Calculated properties

formula  space group  case  theory  remark  result
near-interface Si dangling bond with three C neighbours in SiO2 on the polar 4H-SiC surfaces  -  0.8 Å into the 4H-SiC from interface 1, the Si face, (0001), of 4H-SiC against SiO2, total charge +1, reaction: Si-H → H in one of that atom's back bonds  HSE  one path at one site in one model; this method missed its lab check  energy of the transition state relative to the neutral passivated site alone and a hole at the valence edge of 4H-SiC 1.84 eV; energy of the final state relative to the neutral passivated site alone and a hole at the valence edge of 4H-SiC 1.76 eV
(101) surface of α-cristobalite SiO2 with a single-silanol density of 4.9 nm⁻²  -  O atom (in C9H24N3O3Zr; bonded to O and C; accepting 2 H bonds from O) of the adsorbed product of the step O-Zr(NEtMe)3* + O3 → O-Zr(NEtMe)2(NMeCHMe-OOOH)* (earlier: Zr(NEtMe)4 binds at O-H and loses NEtMe as HNEtMe), coverage 0.61 per nm²  r²SCAN ΔSCF on r²SCAN+rVV10 geometries  its lab check passed, but had no case like this; the product may have lower forms; less sure, as electrons probably drifted into a level that the hole pulls down  O 1s binding energy (referenced to the vacuum level of the adsorbate-free surface, calibrated to one measured line) 538.42 eV; EB(O 1s) − EB(substrate O 1s) 0.45 eV; final-state relaxation term in BE(O 1s) − BE(substrate O 1s) -1.21 eV
unsupported (010) thin film of β-phase (C2/m) Ga2O3 with a thickness of 7 cation layers  -  indexed on a 12.2 × 3.0 × 5.8 Å cell, bare  PBEsol on r²SCAN+rVV10 geometries  not checked against measurements  γ_surf (mean of both faces) 1.37 J m-2; E_rel (ref. bulk β, C2/m) 422.2 meV per cation; magnitude of the vacuum potential step across the slab 0.00 eV
a-Si4O5N2  -  reaction Si-N + HCl → Si-Cl + H-N of one molecule with one Si-N bond, lowest found in a search over such bonds  r²SCAN on r²SCAN+rVV10 geometries  the same calculation in r2SCAN+rVV10 missed its lab check on reaction energies; a learned potential made the glass  reaction energy ΔE referenced to the isolated molecule and the bare glass, negative if favorable -1.38 eV
the reaction CH2C* → CH2* + C* on Rh(100)  -  -  harmonic transition-state theory on optB88-vdW//rev-vdW-DF2  the same calculation in rev-vdW-DF2 missed its lab check on barriers; further bonds break past the saddle  log10 kf(200 °C) in s⁻¹ 1.1; log10 kf(300 °C) in s⁻¹ 3.2; log10 kf(400 °C) in s⁻¹ 4.7; log10(k_rev/s⁻¹) at 300 °C, per site at unit coverages 1.5
indium zinc oxide (amorphous, 5 In per 1 Zn)  -  O atom (bonded to 3 In; to 4 In without the defect; 3.52 Å from the defect) at an O vacancy (charge +2; the missing O was bonded to 3 In; nearest metals In at 1.9 Å, In at 2.1 Å, In at 3.0 Å, In at 3.6 Å and In at 3.7 Å)  r²SCAN  such values missed their lab check; a learned potential made the glass; includes a lasting rearrangement of the glass  ¹⁷O NMR quadrupolar coupling parameter C_Q 4.62 MHz; EFG asymmetry parameter η 0.23
Sn-doped cubic BN (F-43m) with 3.12% of the B sites substituted (2.7×10²¹ cm⁻³)  -  periodic array of neutral dopants, at the undoped r2SCAN lattice, no spin-orbit coupling  TASK on r²SCAN geometries  not checked against measurements  v_doped/v_undoped (band velocity at the Fermi surface, supercell folding corrected) 0.90; spectral weight of the unfolded band at the Fermi surface 87 %; contribution of tin orbitals to the band on the Fermi surface (FS) 10 %; pre-doping band weight on the replaced atom at EF 1.9 %
tetragonal strontium titanate  I4/mcm  nickel-on-titanium substitution (NiTi), net spin 1 μB at charge -1 and 2 μB at charge -2  HSE  one charge is never the lowest (negative U); a lower electronic state was found; depends on the cell's size; may include a distortion of the host itself; such energies were too low in their lab check  vertical emission energy for radiative capture of an electron by the defect in charge state -1 1.20 eV; vertical excitation energy from the VBM to the defect level, initial charge state -1 2.15 eV
interstitial H near the interface of SiO2 on Si(001)  -  0.5 Å into the Si from interface 1, bonded to 2 Si at charge +1, bonded to 1 Si at charge -1  HISS  one site in one model; shallow levels aren't counted; its depth differs with its charge  stable charge state q for EF = EV (Si) 1 e; q at EF = E_CBM of Si -1 e
wurtzite aluminum nitride  P6_3mc  zinc-titanium pair (ZnAl–TiAl), charge +1, spin 1/2, about Cs symmetry, nucleus: Zn with 4 N at 1.95 to 2.21 Å, part of the defect, 2.21 Å from the atom with the most spin  HSE  the isotropic part lacks core polarization  ⁶⁷Zn principal hyperfine coupling constant (smallest in magnitude) -39.7 MHz; zinc-67 hyperfine interaction along the principal axis of intermediate coupling strength -63.7 MHz; zinc-67 hyperfine interaction along the principal axis of strongest coupling -68.6 MHz
C  Fd-3m  Tc on C's site, net spin 1 μB at charge 0 and 0 μB at charge -1  DD-r²SCAN  -  acceptor level (0/−) above Ev 3.13 eV; acceptor level (0/−) below Ec 2.46 eV
hafnon (hafnium silicate)  -  phosphorus-fluorine pair (PSi–FO), charge -1, spin 1/2, about C1 symmetry, nucleus: F with 2 Hf at 2.06 to 2.21 Å and 1 O at 2.36 Å, part of the defect, 2.65 Å from the atom with the most spin  HSE  this charge is never the stable one; in a test radical the isotropic part was over 25% off the all-electron value  a_iso(¹⁹F) 185 MHz; anisotropic hf coupling A_aniso of ¹⁹F (A∥ = A_iso + 2A_aniso) 18.4 MHz
cubic yttrium oxide  -  hafnium-aluminum pair (HfY–AlY), charge +1, C1 symmetry, local vibrational mode: the 2nd highest of 2 found about its light atoms, mostly of atoms other than the defect's Al  RPBE at r²SCAN's lattice  its lab check passed, but had no case like this; the structure may be metastable in r2SCAN  wave number within the harmonic approximation 637 cm⁻¹
amorphous In-Ga oxide (In:Ga = 2:1)  -  O atom (bonded to 3 In and 1 Ga; 2.86 Å from the defect) at an O vacancy (charge 0; the missing O was bonded to 2 In and 2 Ga; nearest metals Ga at 1.6 Å, In at 2.1 Å, Ga at 2.2 Å, In at 2.4 Å and Ga at 3.4 Å)  LAK on r²SCAN geometries  such values missed their lab check; a learned potential made the glass; the structure isn't a minimum in HSE06  ¹⁷O NMR quadrupolar coupling parameter C_Q -2.37 MHz
reduced-density amorphous InGaZnO4 (ρ = 4.75 g cm⁻³)  -  O atom (neighbours Ga at 1.84 Å (which has 3 O), Ga at 1.88 Å (4 O), Zn at 2.17 Å (5 O); 2.23 Å from the defect) at an O vacancy with one H 3.6 Å away (charge 0; as H on metal; the missing O was bonded to 1 In, 2 Ga and 1 Zn; the metals nearest to the vacant site are Ga at 1.8 Å, Zn at 2.7 Å, Ga at 3.0 Å, Ga at 3.4 Å and Ga at 3.7 Å)  LAK on r²SCAN geometries  a learned potential made the glass; this form is never the stable one in HSE06  s-like net spin within the atom's PAW radius 0.011 electrons; p-projected spin density integrated over the atomic PAW sphere 0.095 electrons
the aqueous cleavage of the Si-P bond of Si(OH)3-PH2 (a cluster model of phosphorus-doped silicon) by OH⁻  -  3 further explicit waters, etchant at 1 mol/L, associative path  DLPNO-CCSD(T)/CBS//B3LYP-D4 plus ωB97M-V/SMD solvation  this method missed its lab check; in ωB97M-V/SMD it lies below a neighboring minimum, so is no barrier from that side  Gibbs free energy of TS2 (Si–P bond cleavage) relative to the separated reactants at 25 °C 4.4 kJ mol⁻¹
Si3N4/Al0.25Ga0.75N (polar faces)  -  N dangling bond (backed by two Si and one Ga) (charge -1; 1.1 Å into the amorphous Si3N4 from the interface at the metal face (0001) of Al0.25Ga0.75N; nearest its centre are N at 0.0 Å, Si at 1.7 Å and Si at 1.7 Å) in a stack  PBEsol on HSE06 geometries  atoms' shifts narrowly missed their lab check; one small model of the interface  defect-induced initial-state N 1s binding-energy shift for one atom 2.8 Å from the defect center (highest value among 3 site types at that distance) -0.55 eV; initial-state N 1s core-level shift (CLS) in binding energy due to the defect for a single atom at 2.9 Å from its centre (lower in value of 2 inequivalent sites there) -0.59 eV; change in N 1s binding energy on introducing the defect (initial-state model, 2-atom average for the higher-valued of 2 kinds of site 2.9 Å from the defect centre) -0.53 eV; initial-state N 1s XPS shift produced by the defect at a single atomic site 3.0 Å from its center -0.45 eV; initial-state Si 2p XPS shift produced by the defect at a single atomic site 3.1 Å from its center -0.58 eV; initial-state N 1s XPS shift produced by the defect at a single atomic site 3.1 Å from its center -0.46 eV
monoclinic hafnium oxide  -  hydrogen-lanthanum pair (H_i–La_Hf), in its lowest form at each charge  r²SCAN  not checked against measurements  V_rel (q = 0) 13.9 Å³; dE_f/dε for biaxial strain in the (001) plane, tension positive, q = 0 -305 meV/%; dE_f/dε (uniaxial stress ∥ [100], tensile ε > 0, q = 0) -88 meV/%
MgO  Fm-3m  F on O's site next to Ga on Mg's site, charge +1, spin 1/2, about C4v symmetry, nucleus: F with 5 Mg at 1.95 to 2.21 Å, part of the defect, 2.55 Å from the atom with the most spin  PBEsol on HSE06 geometries  this charge is never the stable one  Voronoi spin population of the atom 0.083 electrons
adsorbed H on the stepped (10-15) face of Ru  -  the most weakly bound atom of an adsorbed layer of 9.9 H atoms/nm² (10 per cell), with the others left on the surface, most stable site  rev-vdW-DF2  -  H z-coordinate relative to the top atoms of the clean slab (positive towards vacuum) 0.43 angstrom; shortest H–Ru distance 1.87 angstrom; shortest distance from this hydrogen atom to another hydrogen atom of the layer 2.77 angstrom; Bader charge of the hydrogen atom -0.22 e
second transition state in the aqueous cleavage of the Ge-Ge bond of GeH(GeH3)2-GeH3 (a cluster model of germanium) by F⁻ with NH4⁺  -  3 further explicit waters, etchant at 1 mol/L, its parts already together, direct path with no adduct; at this point: Ge-O forms and H transfer  B3LYP-D4/C-PCM  -  Ge–Ge distance to the leaving group 4.322 angstrom; modulus of the imaginary frequency ωi 1377 cm⁻¹; forming Ge–O bond distance 2.163 angstrom; ∠(incoming group···central atom–leaving group) 43 °
wurtzite Zn0.67Mg0.33O with Sc on 8.33% of the cation sites and compensating vacancies on 4.17% of the cation sites  -  stress-free, one quasi-random Zn26Mg16Sc4O48 cell, single domain  HSE  the same calculation in r2SCAN+rVV10 missed its lab check; uncertain, as one strain is very soft  piezoelectric charge constant d31 -11.1 pm/V; piezoelectric charge constant d15 -6.5 pm/V
the aqueous cleavage of the Si-N bond of Si(OH)F2-NHSiH3 (a cluster model of silicon nitride) by HO2⁻ (keeping its O-O bond)  -  3 further explicit waters, etchant at 1 mol/L, associative path  r²SCAN-D4/SMD//B3LYP-D4  this method missed its lab check; a deeper minimum may come first, from which it would be higher; ωB97M-V's Si-N barriers are far below those from measured etch rates  ΔG‡ at 25 °C (maximum rise in G from the reactants or any prior minimum) 39.3 kJ mol⁻¹; log10(k_Eyring/s⁻¹) per bond at 25 °C with 1 mol/L etchant 5.9
reaction SiH2I2* → SiHI2* + H* on Si-terminated MnP-type RhSi(011) (axes b < a < c) precovered with 4.4 CH2CHCH2 per nm²  -  1.58 nm² cell  optB88-vdW//rev-vdW-DF2  the same calculation in rev-vdW-DF2 missed its lab check on clean surfaces' barriers; the layer rearranges into a higher form than its reference, and a lower one may exist; the barrier may be too low, as DFT didn't follow the whole path  Ea,rev (from separately adsorbed products) 1.87 eV